With scalar-relativistic r2SCAN, we obtain for an isolated neutral Na–Zn atom pair (lowest electronic state found, unrestricted calculation) an expectation value of S² (0.15 Å apart) of 0.76, an expectation value of S² (0.2 Å apart) of 0.76, an expectation value of S² (0.25 Å apart) of 3.76, an expectation value of S² (0.3 Å apart) of 0.75, an expectation value of S² (0.35 Å apart) of 0.75 and an expectation value of S² (0.4 Å apart) of 0.75. Calculations on a C atom (in C2H7OSi; bonded to 3 H and Si; one of 2 alike) of the adsorbed product of the step O-SiMe2(NMe2)* + H2O → O-SiMe2(OH)* + HNMe2 (earlier: SiMe2(NMe2)2 binds at O-H and loses NMe2 as HNMe2) on α-cristobalite SiO2(101) slab with single (Q3) silanols at a coverage of 4.9 nm⁻² (0.61 nm⁻² coverage) with r2SCAN ΔSCF on r2SCAN+rVV10 geometries (remark: its lab check passed, but had no case like this; the product may have lower forms) yield a core-level C 1s binding energy (from the vacuum level of the adsorbate-free surface, calibrated to one measured line) of 289.92 eV.